Calculated properties

[r2SCAN with spin–orbit coupling] lithium barium silicide LiBa2Si3 [Fddd] (remark: The undoped crystal's own electrons and holes change the coefficient by 10 μV/K or more up to 10¹⁹ per cm³ at 300 K, up to 10²⁰ at 600 K and up to 10²¹ at 900 K, and the second set's often at heavier doping and lower temperature too. Those values, of which some even have their sign reversed, hang on the gap, and on giving electrons and holes the same relaxation time. r2SCAN usually makes a gap too narrow. HSE06 gives these bands a gap of 0.35 eV): undoped carriers of each sign (300 K) = 9.8e+17 per cm³, undoped carriers of each sign (600 K) = 3e+19 per cm³, undoped carriers of each sign (900 K) = 1.2e+20 per cm³
[r2SCAN+rVV10] ordered Mg0.4Cd0.2Zn0.4Te [I-4m2]: rms displacement at 298 K (Te, c) = 0.119 Å, rms displacement at 298 K (Te, perpendicular to c) = 0.119 Å
[r2SCAN meta-GGA] zinc gallium tantalum nitride Zn2GaTaN4 [Pmn2_1]: isochoric specific heat at 298 K = 0.339 J/(g K)
[HSE06 with spin–orbit coupling] ordered Sn0.8Ge0.2Se [I4], conduction-band electrons: highest power factor over relaxation time (with a coefficient of at least 100 microvolt per K, 600 K) = 32 ×10¹⁰ W/(m K² s)
[r2SCAN+rVV10] Mg2CdSe3 [Cc]: formation energy = -1.21 eV/atom
[r2SCAN and r2SCAN+rVV10] Ag2BeSnSe4 [I-4] (remark: signs depend on the cell's orientation): Pockels coefficient (r41) = -5.78 pm/V, Pockels coefficient (r63) = -5.03 pm/V, Pockels coefficient (r13) = -4.29 pm/V, Pockels coefficient (r51) = -4.04 pm/V
[r2SCAN meta-GGA] Sc2Se [Cmcm]: plasma energy = 2.4 eV, root mean square Fermi speed = 0.27 ×10⁶ m/s, coupling weighted logarithmic mean phonon energy = 18 meV, coupling weighted root mean square phonon energy = 20 meV, lambda times mean square phonon energy = 120 meV², phonon energy below which half of lambda lies = 19 meV
[r2SCAN with spin–orbit coupling] InSeF [C2/m], conduction-band electrons: highest power factor over relaxation time (300 K) = 2.1 ×10¹⁰ W/(m K² s), highest power factor over relaxation time (600 K) = 5.7 ×10¹⁰ W/(m K² s), highest power factor over relaxation time (900 K) = 10 ×10¹⁰ W/(m K² s)
[r2SCAN meta-GGA] La7Ni16 [I-42m]: superconducting temperature at other mu star (0.10) = 0.57 K, superconducting temperature at other mu star (0.16) = 0.00 K
[PBEsol with spin–orbit coupling] tantalum telluride TaTe3 [Cmcm]: electron phonon coupling lambda = 0.39, three lowest branches share of lambda = 20 %, superconducting temperature = 0.17 K, superconducting temperature anisotropic = 0.18 K, superconducting temperature by McMillan's formula = 0.21 K, superconducting temperature by Allen and Dynes formula = 0.21 K
[r2SCAN with spin–orbit coupling] Sr2(CN2)F2 [P-3m1], conduction-band electrons: Seebeck coefficient at 600 K (doping 1e+18 per cm³) = -524 μV/K, Seebeck coefficient at 600 K (doping 1e+19 per cm³) = -328 μV/K, Seebeck coefficient at 600 K (doping 1e+20 per cm³) = -148 μV/K, Seebeck coefficient at 600 K (doping 1e+21 per cm³) = -39 μV/K
[HSE06 with spin–orbit coupling] chalcopyrite silver thioaluminate, mobile holes (h⁺): Seebeck coefficient at 300 K (doping 1e+18 per cm³) = 743 μV/K, Seebeck coefficient at 300 K (doping 1e+19 per cm³) = 544 μV/K, Seebeck coefficient at 300 K (doping 1e+20 per cm³) = 348 μV/K, Seebeck coefficient at 300 K (doping 1e+21 per cm³) = 163 μV/K
[r2SCAN+rVV10] Sr2SiSe2S2 [P21/m]: rms displacement at 298 K (Sr, a) = 0.114 Å, rms displacement at 298 K (Sr, b) = 0.134 Å, rms displacement at 298 K (Sr, c) = 0.098 Å, rms displacement at 298 K (Si, a) = 0.093 Å, rms displacement at 298 K (Si, b) = 0.096 Å, rms displacement at 298 K (Si, c) = 0.096 Å
[r2SCAN with spin–orbit coupling] magnesium hafnium titanium nitride Mg3Hf2TiN6 [C2/m] (remark: The undoped crystal's own electrons and holes change the coefficient by 10 μV/K or more up to 10¹⁸ per cm³ at 900 K, and the second set's often at heavier doping and lower temperature too. Those values hang on the gap, and on giving electrons and holes the same relaxation time. r2SCAN usually makes a gap too narrow. HSE06 gives these bands a gap of 1.73 eV): undoped Seebeck coefficient (best conducting, 600 K) = -353 μV/K, undoped Seebeck coefficient (best conducting, 900 K) = -254 μV/K, undoped Seebeck coefficient (second, 600 K) = -194 μV/K, undoped Seebeck coefficient (second, 900 K) = -151 μV/K, undoped Seebeck coefficient (third, 600 K) = -117 μV/K, undoped Seebeck coefficient (third, 900 K) = -68 μV/K
[r2SCAN with spin–orbit coupling] PrCuPb intermetallic [P6_3/mmc], mobile holes (h⁺) (remark: The undoped crystal's own electrons and holes change the coefficient by 10 μV/K or more up to 10²¹ per cm³ at 300 K, up to 10²¹ at 600 K and up to 10²¹ at 900 K, and the second set's often at heavier doping and lower temperature too. Those values, of which some even have their sign reversed, hang on the overlap, and on giving electrons and holes the same relaxation time. r2SCAN can close a real gap. In the DFT code and without spin-orbit coupling, HSE06 gives these bands no gap): Seebeck coefficient at 600 K (doping 1e+18 per cm³) = -16 μV/K, Seebeck coefficient at 600 K (doping 1e+19 per cm³) = -16 μV/K, Seebeck coefficient at 600 K (doping 1e+20 per cm³) = -15 μV/K, Seebeck coefficient at 600 K (doping 1e+21 per cm³) = -10 μV/K
[r2SCAN+U] nickel(II) stannate [R-3]: formation energy = -1.62 eV/atom